DFT results

- BaCu2F8 (P-1, #2): r²SCAN shifted to the HSE06 gap long-wavelength refractive index 1.67, electronic part of the relative permittivity (εel) 2.79, n(589 nm) 1.73, long-wavelength birefringence 0.079, birefringence at 589 nm 0.082, constringence 15
- Rb2BaMgF6 (P2_1/c, #14): r²SCAN shifted to the HSE06 gap long-wavelength refractive index 1.45, electronic part of the relative permittivity (εel) 2.11, n(589 nm) 1.46, long-wavelength birefringence 0.002, birefringence at 589 nm 0.002, constringence 97
- Zn2V2O7 (P-1): r²SCAN shifted to the HSE06 gap long-wavelength refractive index 2.14, electronic part of the relative permittivity (εel) 4.58, n(589 nm) 2.23, long-wavelength birefringence 0.115, birefringence at 589 nm 0.118, constringence 17
- SrGa2O(BO3)2 (R32): r²SCAN shifted to the HSE06 gap long-wavelength refractive index 1.57, electronic part of the relative permittivity (εel) 2.46, n(589 nm) 1.58, long-wavelength birefringence 0.021, birefringence at 589 nm 0.022, constringence 61
- RbTl2F8 (C2/m, #12): r²SCAN shifted to the HSE06 gap long-wavelength refractive index 1.69, electronic part of the relative permittivity (εel) 2.84, n(589 nm) 1.73, long-wavelength birefringence 0.213, birefringence at 589 nm 0.267, constringence 16
- NaPdInF6 (P-31c, #163): r²SCAN shifted to the HSE06 gap long-wavelength refractive index 1.51, electronic part of the relative permittivity (εel) 2.28, n(589 nm) 1.52, long-wavelength birefringence 0.050, birefringence at 589 nm 0.054, constringence 55
- MgFeV(P2O7)2 (P1, #1): r²SCAN+U shifted to the HSE06 gap long-wavelength refractive index 1.69, electronic part of the relative permittivity (εel) 2.87, n(589 nm) 1.74, long-wavelength birefringence 0.062, birefringence at 589 nm 0.079, direct absorption edge (α = 1 μm⁻¹) 2.45 eV
- BaErFe4O7 (C2): r²SCAN+U shifted to the HSE06 gap long-wavelength refractive index 2.14, electronic part of the relative permittivity (εel) 4.59, n(589 nm) 2.67, long-wavelength birefringence 0.282, birefringence at 589 nm 1.506, direct absorption edge (α = 1 μm⁻¹) 2.05 eV